Computed values

An ordered monolayer of the phosphonic acid C18H39O3P (R-PO(OH)2 → RPO3* + H2, R = octadecyl) on clean Ir(111) (coverage 5.24 molecules nm⁻², 1 per surface cell) was studied in rev-vdW-DF2 (remark: not checked against measurements; a thicker slab probably binds a little more strongly), where its grafting energy per molecule from the vapour onto the ungrafted surface (favourable when negative) equals -2.27 eV and its ΔE_rxn per unit area (vs uncoated surface + gas, negative if exothermic) equals -11.9 eV/nm².

An ordered monolayer of the carboxylic acid C7H6O2 (R-COOH → RCOO* + H*, R = phenyl, H* on a surface anion) on bare β-Ga2O3(010) (4.37 molecules per nm², 3 per cell) was studied in optB88-vdW on rev-vdW-DF2 geometries (remark: not checked against measurements; the uncoated surface has a lower, rebuilt form), where its grafting energy per molecule from the vapour onto the ungrafted surface (favourable when negative) equals -2.93 eV.